Simulation summary

PBEsol predicts that W (Im-3m) has a bulk modulus of 325 GPa. Experiment gives it a bulk modulus of 311 GPa (293 K).